When SrTi2O5 in C2 (at 300 K) is calculated with r²SCAN, the frequency at 50% cumulative lattice thermal conductivity for 100 nm grains is 122 cm^-1 and the frequency at 90% cumulative lattice thermal conductivity for 100 nm grains is 454 cm^-1.

We ran r²SCAN on Na<sub>4</sub>Ga<sub>3</sub>Ge<sub>3</sub>O<sub>12</sub>I in No. 218 (absolute temperature 300 K) and found that its frequency at 50% cumulative lattice thermal conductivity for 100 nm grains is 53 cm^-1 and its frequency at 90% cumulative lattice thermal conductivity for 100 nm grains is 145 cm^-1.